With PBEsol, we obtain for NdNi3C [Pm-3m] (at p = 3 GPa) a volume per atom of 12.3 Å³/atom.

With r²SCAN+rVV10, we obtain for Pt2SSeTe2 [Pm] a volume per atom of 21.9 Å³/atom.